Computed values

AgScTi2Se6 (P-31m) was studied in r2SCAN+D4 (remark: the crystal is unstable), where its energy required to release solid Se equals 0.08 eV atom⁻¹.
NaYSe2 (C2/m) was studied in DFT (r2SCAN), where its energy required to release solid Se equals 3.97 eV atom⁻¹ and its mass of selenium liberated in step 1 relative to initial sample mass equals 29.3 %.
TlTaSe3 (Pnma) was studied in r2SCAN+rVV10, where its energy required to release solid Se equals 0.42 eV atom⁻¹ and its mass of selenium liberated in step 1 relative to initial sample mass equals 4.2 %.
Within r2SCAN+rVV10, K2ScInSe4 (P2/m) (remark: the crystal is unstable) is found to have an energy required to release solid Se of 1.10 eV atom⁻¹.